According to r²SCAN, Nb4O3N [Pm-3n] has a net moment of 0.0 μB per atom.
At the r2SCAN+rVV10 level, BaAgP [P63/mmc] shows a density of 5.95 g/cm³, an energy above competing phases of -62 meV/atom and a cohesive energy of 3.87 eV/atom.